compound	case	theory	remark	solute segregation energy, referenced to a substitutional site in bulk Al (negative values favour segregation) [eV]
sigma-5 (210)[001] symmetric tilt grain boundary in fcc Al with Bi impurity	substitutional at the most open Al site, one solute per 0.89 nm²	r2SCAN	this method missed its lab check	-1.40